atomic N adsorbed on fluorinated MgO(111), with 13.1 bridging F per nm², adsorbate density 1.09 nm^-2 by RPBE-D3//r2SCAN+rVV10 (remark: not checked against measurements) => adsorption energy (negative if bound) -0.08 eV, adsorption energy E$_{ads}$, with ½ E(N$_{2}$) as the adsorbate reference 4.98 eV
SiH3(NMe2) adsorbed on α-quartz SiO2(10-10) with 7.6 vicinal silanols per nm², non-dissociative adsorption, θ = 0.76 nm⁻² by rev-vdW-DF2//r2SCAN+rVV10 (remark: the same calculation in r2SCAN+rVV10 missed its lab check) => adsorption energy (negative if bound) -0.72 eV
OH adsorbed on GaN(0001) with 3/4 of the surface Ga atoms capped by H, non-dissociative adsorption, θ = 0.95 nm⁻² by r2SCAN+rVV10 (remark: not checked against measurements; a self-trapped state could be lower; the gap nearly closes, so it's sensitive to the cell and method; the slab has an unscreened polarization field; at best metastable, as a reacted form is lower in r2SCAN+rVV10; a bond of the surface opens) => adsorption energy (negative if bound) -1.95 eV
CF$_{4}$ adsorption on Ge(100)-2×1 with a single Cl on each atom of every dimer, non-dissociative adsorption, θ = 0.78 nm⁻² by r2SCAN+rVV10 (remark: not checked against measurements) => adsorption energy (negative if bound) -0.15 eV
CoCp(CO)2 adsorbed on amorphous HfO2 with 6.7 F per nm², non-dissociative adsorption, θ = 0.84 nm⁻² by RPBE-D3//r2SCAN+rVV10 (remark: not checked against measurements; one small patch, and a learned potential made the glass; the surface is metastable, as it has a lower form) => adsorption energy (negative if bound) -0.98 eV
N$_{2}$H$_{4}$ on hydroxylated wurtzite ZnO(0001) (5.6 bridging OH/nm²), non-dissociative adsorption, θ = 0.92 nm⁻² by RPBE-D3//r2SCAN+rVV10 (remark: not checked against measurements; the slab has an unscreened polarization field; a bond of the surface opens) => adsorption energy (negative if bound) -1.78 eV
SiMe4 adsorbed on fluorinated anatase TiO2(101), with 5.2 terminal F and 5.2 bridging F per nm², non-dissociative adsorption, θ = 0.86 nm⁻² by rev-vdW-DF2//r2SCAN+rVV10 (remark: not checked against measurements) => adsorption energy (negative if bound) -0.29 eV
Sc(Me-amd)Cp2 adsorbed on Al/Sc-terminated Al3Sc(111) precovered with 6.9 H per nm², 2.03 nm² cell, Me-amd: N,N'-dimethylacetamidinate by rev-vdW-DF2 (remark: this method missed its lab check on clean surfaces; the search may have missed a lower arrangement of the layer) => adsorption energy E$_{ads}$ (negative = bound) -0.92 eV, change in adsorption energy relative to the clean surface (positive = weaker binding) 0.33 eV
Si$_{2}$H$_{6}$/PtSi(011) (b < a < c setting, Si-terminated) with 6.3 Cl/nm² preadsorbed, simulation cell of 1.58 nm² in the surface plane by r2SCAN+rVV10//rev-vdW-DF2 (remark: the same calculation in rev-vdW-DF2 missed its lab check on clean surfaces) => adsorption energy E$_{ads}$ (negative = bound) -0.28 eV, change in adsorption energy relative to the clean surface (positive = weaker binding) 0.09 eV
EtSH adsorbed on bare amorphous Al2O3, non-dissociative adsorption, θ = 0.90 nm⁻² by ωB97M-V//r2SCAN+rVV10 (remark: not checked against measurements; one small patch, and a learned potential made the glass; at best metastable, as a reacted form is lower in r2SCAN+rVV10) => adsorption energy (negative if bound) -1.17 eV
acetylacetone (enol) adsorbed on amorphous Ta2O5 with 4.7 OH per nm², non-dissociative adsorption, θ = 0.79 nm⁻² by ωB97M-V//r2SCAN+rVV10 (remark: not checked against measurements; one small patch, and a learned potential made the glass; the surface is metastable, as it has a lower form) => adsorption energy (negative if bound) -1.45 eV
aniline adsorbed on AlN(0001), with OH on three in four of the top Al atoms and H2O on the rest, non-dissociative adsorption, θ = 1.00 nm⁻² by ωB97M-V//r2SCAN+rVV10 (remark: not checked against measurements; the slab has an unscreened polarization field; the surface is metastable, as it has a lower form) => adsorption energy (negative if bound) -0.68 eV
SiH(NMe2)3 adsorbed on bare bixbyite In2O3(111), non-dissociative adsorption, θ = 0.56 nm⁻² by r2SCAN+rVV10 (remark: not checked against measurements; at best metastable, as a reacted form is lower in r2SCAN+rVV10) => adsorption energy (negative if bound) -1.76 eV
H2 adsorbed on Al/Rh-terminated RhAl(110) precovered with 6.9 Cl per nm², 1.01 nm² cell by RPBE//rev-vdW-DF2 (remark: the same calculation in rev-vdW-DF2 missed its lab check on clean surfaces) => adsorption energy E$_{ads}$ (negative = bound) -0.14 eV
SiHCl$_{3}$ adsorbed on (112)-oriented, Si-terminated tetragonal MoSi$_{2}$ after prior adsorption of 19.4 Mo atoms/nm², simulation cell of 1.24 nm² in the surface plane by RPBE//rev-vdW-DF2 (remark: the same calculation in rev-vdW-DF2 missed its lab check on clean surfaces; an adsorbed state may be short-lived; it may split as it lands) => adsorption energy E$_{ads}$ (negative = bound) -0.20 eV
AsH$_{3}$ adsorbate on Si(110) with a complete Si–H termination layer, non-dissociative adsorption, θ = 0.80 nm⁻² by ωB97M-V//r2SCAN+rVV10 (remark: not checked against measurements) => adsorption energy (negative if bound) -0.17 eV
adsorbed SiH$_{4}$ on Rh(211) bearing 1.7 preadsorbed 1,1,1,5,5,5-hexafluoroacetylacetonate (hfac) groups per nm², 1.78 nm² cell, hfac: hexafluoroacetylacetonate by r2SCAN+rVV10//rev-vdW-DF2 (remark: the same calculation in rev-vdW-DF2 missed its lab check on clean surfaces; an adsorbed state may be short-lived; only a state on top of the layer, and a chemisorbed one may have been missed; it may split as it lands; the layer has a lower arrangement that the search missed; the slab's lower magnetic state isn't used) => adsorption energy E$_{ads}$ (negative = bound) -0.29 eV
tetrakis(dimethylamido)hafnium adsorbed on bare Nb(110), non-dissociative adsorption, θ = 0.81 nm⁻² by rev-vdW-DF2 (remark: the same calculation in r2SCAN+rVV10 missed its lab check) => adsorption energy (negative if bound) -2.71 eV
W(NtBu)2(NMe2)2 adsorbed on fluorinated bixbyite Y2O3(111), with 3.1 bridging F per nm², non-dissociative adsorption, θ = 0.52 nm⁻² by r2SCAN+rVV10 (remark: not checked against measurements) => adsorption energy (negative if bound) -2.29 eV
AlH(CH$_{3}$)$_{2}$ adsorbed on the Al-terminated RuAl(100) surface precovered with 14.9 Al atoms/nm², simulation cell of 1.07 nm² in the surface plane by RPBE//rev-vdW-DF2 (remark: the same calculation in rev-vdW-DF2 missed its lab check on clean surfaces; the layer is metastable) => adsorption energy E$_{ads}$ (negative = bound) -0.94 eV, change in adsorption energy relative to the clean surface (positive = weaker binding) 0.34 eV
Co(acac)3 adsorbed on Co/Si-terminated CoSi(100) precovered with 14.1 Si per nm², 1.56 nm² cell, acac: acetylacetonate by RPBE//rev-vdW-DF2 (remark: the same calculation in rev-vdW-DF2 missed its lab check on clean surfaces; the surface itself rearranges) => adsorption energy E$_{ads}$ (negative = bound) 1.86 eV, change in adsorption energy relative to the clean surface (positive = weaker binding) 1.07 eV
SiH2I2 adsorbed on a free monolayer of WS2, coverage 0.72 per nm², intact by HSE06-D3//r2SCAN+rVV10 (remark: not checked against measurements) => adsorption energy (negative if bound) -0.82 eV
CO adsorbed on Al-terminated γ-TiAl(110) precovered with 17.5 Al per nm², simulation cell of 1.37 nm² in the surface plane by optB88-vdW//rev-vdW-DF2 (remark: the same calculation in rev-vdW-DF2 missed its lab check on clean surfaces) => adsorption energy E$_{ads}$ (negative = bound) -0.82 eV, change in adsorption energy relative to the clean surface (positive = weaker binding) 0.76 eV
WOF4 adsorbed on Si-terminated tetragonal WSi2(112) precovered with 12.9 O per nm², 1.24 nm² cell by optB88-vdW//rev-vdW-DF2 (remark: the same calculation in rev-vdW-DF2 missed its lab check on clean surfaces; the surface itself rearranges; it may split as it lands; may include a further rebuilding of the surface) => adsorption energy E$_{ads}$ (negative = bound) -0.75 eV, change in adsorption energy relative to the clean surface (positive = weaker binding) -0.06 eV
adsorbed SiH$_{2}$Cl$_{2}$ on clean TiC(100), non-dissociative adsorption, θ = 0.82 nm⁻² by r2SCAN+rVV10 (remark: this method missed its lab check; at best metastable, as a reacted form is lower in r2SCAN+rVV10) => adsorption energy (negative if bound) -1.47 eV
atomic I adsorbed on Ru(0001) precovered with 1.3 dmbd per nm², 1.59 nm² cell, dmbd: 2,3-dimethylbutadiene by rev-vdW-DF2 (remark: this method missed its lab check on clean surfaces) => adsorption energy E$_{ads}$ (negative = bound) -3.59 eV
N$_{2}$O adsorbed on the Mo(110) surface precovered with 1.7 × 10^14 C$_{6}$H$_{6}$/cm², simulation cell of 1.75 nm² in the surface plane by RPBE//rev-vdW-DF2 (remark: the same calculation in rev-vdW-DF2 missed its lab check on clean surfaces; an adsorbed state may be short-lived; it may split as it lands) => adsorption energy E$_{ads}$ (negative = bound) -1.73 eV
BMe3 adsorbed on bare monoclinic ZrO2(-111), coverage 0.75 per nm², intact by HSE06-D3//r2SCAN+rVV10 (remark: not checked against measurements) => adsorption energy (negative if bound) -1.58 eV
TaI$_{5}$ adsorbed on the C$_{2}$H$_{5}$-precovered Al-terminated Al$_{3}$Ta(110) surface (5.0 C$_{2}$H$_{5}$/nm²), simulation cell of 1.4 nm² in the surface plane by RPBE//rev-vdW-DF2 (remark: the same calculation in rev-vdW-DF2 missed its lab check on clean surfaces) => adsorption energy E$_{ads}$ (negative = bound) 0.46 eV
Si3H8 adsorbed on Si-terminated C54-TiSi2(111) precovered with 3.9 (Cp) per nm², simulation cell of 1.82 nm² in the surface plane by r2SCAN+rVV10//rev-vdW-DF2 (remark: the same calculation in rev-vdW-DF2 missed its lab check on clean surfaces; it may split as it lands; the layer has a lower arrangement that the search missed) => adsorption energy E$_{ads}$ (negative = bound) -0.46 eV
Ni(dmap)2 adsorbed on Al/Ni-terminated NiAl(110) precovered with 12.2 Al per nm², 1.64 nm² cell, dmap: 1-dimethylamino-2-propoxide by rev-vdW-DF2 (remark: this method missed its lab check on clean surfaces) => adsorption energy E$_{ads}$ (negative = bound) -2.31 eV, change in adsorption energy relative to the clean surface (positive = weaker binding) -0.28 eV
CoCp(CO)2 adsorbed on a free monolayer of MoS2, with one top S in 16 missing, non-dissociative adsorption, θ = 0.72 nm⁻² by rev-vdW-DF2//r2SCAN+rVV10 (remark: not checked against measurements; at best metastable, as a reacted form is lower in r2SCAN+rVV10) => adsorption energy (negative if bound) -0.56 eV